a free-standing (-111) film of 5 cation layers cut from monoclinic (P21/c) HfO2, with 4 × (O replaced by NH) on each face per 44 Å² cell by r2SCAN+rVV10 (remark: not checked against measurements; sensitive to the arrangement of H; the k-mesh can miss a band edge) → ionisation energy (mean of both faces) 4.81 eV, electron affinity (mean of both faces) 0.96 eV, calculated band gap (counting any surface states) 3.9 eV
M-phase (P21/c) ZrO2 (100) film with 7 layers of metal ions and vacuum on both sides, zero adsorbate coverage by r2SCAN+rVV10 (remark: not checked against measurements; the k-mesh can miss a band edge) → ionisation energy (face with the higher vacuum level) 7.48 eV, ionisation energy (face with the lower vacuum level) 7.19 eV, electron affinity (face with the higher vacuum level) 3.57 eV, electron affinity (face with the lower vacuum level) 3.29 eV, calculated band gap (counting any surface states) 3.9 eV